beta-Ga$_2$O$_3$ (No. 12), $\mathrm{H_{i}}$ center, direction-averaged, defect charge +1, carrier-phonon scattering not included | HSE06 (partly with r2SCAN force constants) + T-matrix and Boltzmann transport (remark: the same calculation in r2SCAN missed its lab check on dopants that give free carriers; the defect's scattering is probably a little low) | phononic thermal conductivity at room temperature with 1 × 10¹⁷ defects per cubic centimeter 16.2 W/mK | phonon heat conductivity for 1 × 10¹⁸ defects per cubic centimetre at room temperature 16.2 W/mK | k$_L$ (300 K, defect conc. 1e19 cm⁻³) 16.1 W/mK | phononic thermal conductivity at room temperature with 1 × 10²⁰ defects per cubic centimeter 15.4 W/mK | lattice thermal conductivity κ$_L$ (300 K, 1e21 defects/cm³) 12.1 W/mK
C (Fd-3m), interstitial H, neutral, 1 unpaired electron, 1e20 defects/cm³ | r2SCAN + T-matrix and Boltzmann transport (remark: this method missed its lab check; leaves out scattering by the defect's spin or reorientation) | k$_L$ (T = 300 K, boundary scattering length 20 nm) 68.7 W/mK | k$_L$ (T = 300 K, boundary scattering length 100 nm) 221 W/mK | k$_L$ (T = 300 K, boundary scattering length 1000 nm) 607 W/mK
GaN, $\mathrm{Cu_{Ga}}$ center, -1 charge state with 1 unpaired spin, without phonon-carrier scattering, isotropic average | HSE06 (partly with r2SCAN force constants) + T-matrix and Boltzmann transport (remark: the same calculation in r2SCAN missed its lab check on dopants that give free carriers; the defect's scattering is probably a little low; leaves out scattering by the defect's spin or reorientation; rough, as it's largely extrapolated to long waves) | lattice thermal conductivity κ$_L$ (300 K, 1e21 defects/cm³) 21.0 W/mK
β-Si$_3$N$_4$, $\mathrm{Al_{i}}$ center, direction-averaged, q = +3, n$_{def}$ = 1e20 cm⁻³, carrier-phonon scattering not included | PBEsol (partly with r2SCAN force constants) + T-matrix and Boltzmann transport (remark: the same calculation in r2SCAN missed its lab check on dopants that give free carriers; the defect's scattering is probably a little low; this method makes the pure crystal's conductivity far too high) | κ$_{lat}$ at room temperature with defect-induced IFC changes alone (defect mass set to zero) 105 W/mK
GaP, $\mathrm{B_{Ga}}$ center, electrically neutral, 1x10^20 defects/cc | r2SCAN + T-matrix and Boltzmann transport (remark: this method missed its lab check) | κ$_L$ (300 K, defect mass perturbation only) 70.6 W/mK | κ$_{lat}$ at room temperature with the defect modeled as a pure force-constant perturbation 75.4 W/mK
rutile SnO$_2$, $\mathrm{N_{O}}$ center, uncharged, spin moment 1 μ$_B$ per defect, 1e20 defects per cm³ | PBEsol (partly with r2SCAN force constants) + T-matrix and Boltzmann transport (remark: the same calculation in r2SCAN missed its lab check; leaves out scattering by the defect's spin or reorientation) | lattice thermal conductivity perpendicular to the c axis at room temperature 31.7 W/mK | lattice thermal conductivity along the c axis at room temperature 46.8 W/mK
zinc blende BP (No. 216), $\mathrm{In_{B}}$ center, electrically neutral, 1x10^20 defects/cc | HSE06 (partly with r2SCAN force constants) + T-matrix and Boltzmann transport (remark: the same calculation in r2SCAN missed its lab check; from a small supercell, whose images affect the defect strongly) | k$_L$ (T = 300 K, boundary scattering length 20 nm) 26.8 W/mK | k$_L$ (T = 300 K, boundary scattering length 100 nm) 58.4 W/mK | k$_L$ (T = 300 K, boundary scattering length 1000 nm) 92.2 W/mK
AlN, $\mathrm{As_{N}}$ center, q = +2, S = 2/2, n$_{def}$ = 1×10²⁰ cm⁻³, without phonon–carrier scattering, orientational average | HSE06 (partly with r2SCAN force constants) + T-matrix and Boltzmann transport (remark: the same calculation in r2SCAN missed its lab check on dopants that give free carriers; leaves out scattering by the defect's spin or reorientation; rough, as its electronic state depends on the k-points) | κ$_L$ (300 K, defect mass perturbation only) 165 W/mK
4H-SiC, $\mathrm{Ca_{Si}}$ center, 4H, Si(k) site, q = -2, defect concentration 1×10²⁰ cm⁻³, free-carrier scattering neglected, directionally averaged | PBEsol (partly with r2SCAN force constants) + T-matrix and Boltzmann transport (remark: the same calculation in r2SCAN missed its lab check on dopants that give free carriers; from a small supercell, whose images affect the defect strongly) | κ$_L$ (300 K, defect mass perturbation only) 369 W/mK
Si, $\mathrm{F_{i}}$ center, [defect] = 1×10²⁰ cm⁻³, q = -1, ignoring scattering from mobile carriers | PBEsol (partly with r2SCAN force constants) + T-matrix and Boltzmann transport (remark: the same calculation in r2SCAN missed its lab check on dopants that give free carriers) | κ$_{lat}$ at room temperature with defect-induced IFC changes alone (defect mass set to zero) 97.1 W/mK
alpha-Al$_2$O$_3$, $\mathrm{Cu_{Al}}$ center, neutral defect with 2 unpaired electrons, concentration 1 × 10²⁰ cm⁻³, directionally averaged | PBEsol (partly with r2SCAN force constants) + T-matrix and Boltzmann transport (remark: the same calculation in r2SCAN missed its lab check; leaves out scattering by the defect's spin or reorientation) | k$_L$ (T = 300 K, boundary scattering length 20 nm) 11.5 W/mK | k$_L$ (T = 300 K, boundary scattering length 100 nm) 18.5 W/mK | k$_L$ (T = 300 K, boundary scattering length 1000 nm) 26.9 W/mK
c-BN, Zn on B's site, charge -1, no free-carrier scattering | PBEsol (partly with r2SCAN force constants) + T-matrix and Boltzmann transport (remark: the same calculation in r2SCAN missed its lab check on dopants that give free carriers; the defect's scattering is probably a little low) | phononic thermal conductivity at room temperature with 1 × 10¹⁷ defects per cubic centimeter 864 W/mK | phonon heat conductivity for 1 × 10¹⁸ defects per cubic centimetre at room temperature 832 W/mK | k$_L$ (300 K, defect conc. 1e19 cm⁻³) 689 W/mK | phononic thermal conductivity at room temperature with 1 × 10²⁰ defects per cubic centimeter 358 W/mK | lattice thermal conductivity κ$_L$ (300 K, 1e21 defects/cm³) 109 W/mK